Ca3YZr2N6, thin (010)-oriented layer, ~10 Å thick ({11-20} of the parent hexagonal lattice), outermost Ca replaced by Mg / r²SCAN / DOS near EF (about ±0.2 eV) 0.639 states/eV per atom
Fr3As (space group P63/mmc, no. 194) / v2-sregTM / DOS near EF (about ±0.2 eV) 0.687 states/eV per atom
YCuAs2 (space group I4/mmm) / PBEsol / DOS near EF (about ±0.2 eV) 0.201 states/eV per atom / Voigt–Reuss–Hill shear modulus 60.38 GPa / isotropic Young's modulus in the Voigt–Reuss–Hill (VRH) scheme 150.8 GPa / elastic modulus C11 187.7 GPa / elastic modulus C12 65.51 GPa / elastic modulus C13 64.52 GPa
Co4Ni (space group Immm, no. 71), (001) surface plane, 12.2-Å-thick slab / PBEsol / DOS near EF (about ±0.2 eV) 1.192 states/eV per atom / electron spin polarization in an energy window around EF -76.19 % / largest on-site spin moment 1.805 μ_B
WReSe4 (space group Pmmn, no. 59), 2D sheet, 3-layer slab / optB86b-vdW / DOS near EF (about ±0.2 eV) 0.430 states/eV per atom
Hf4C3N (space group P4/mmm, no. 123), (110) surface plane, 9.2-Å-thick slab / HSE06 / DOS near EF (about ±0.2 eV) 0.131 states/eV per atom
Ba2Sr6Ca (space group C2/m, no. 12), (100) surface plane, 12.6-Å-thick slab / PBEsol (remark: doubtful) / DOS near EF (about ±0.2 eV) 1.606 states/eV per atom
NiCu (space group C2/m, no. 12), (001) surface plane, 8.5-Å-thick slab / vdW-DF-cx / DOS near EF (about ±0.2 eV) 1.244 states/eV per atom / largest on-site spin moment 0.342 μ_B
Nb2NiGe2 (space group C2/m, no. 12) / r²SCAN+rVV10 / DOS near EF (about ±0.2 eV) 0.264 states/eV per atom
BaZnAl3 (space group I-4m2), (100) surface, 11.2 Å film / r²SCAN / DOS near EF (about ±0.2 eV) 0.471 states/eV per atom
SrAg2Al2 (space group I4/mmm, no. 139), (100) surface plane, 4.3-Å-thick slab / HSE06 (remark: doubtful) / DOS near EF (about ±0.2 eV) 0.538 states/eV per atom
Pt4NiAu (space group P4/mmm, no. 123), (101) surface plane, 10.7-Å-thick slab / r²SCAN / DOS near EF (about ±0.2 eV) 0.846 states/eV per atom / electron spin polarization in an energy window around EF -15.60 % / largest on-site spin moment 1.242 μ_B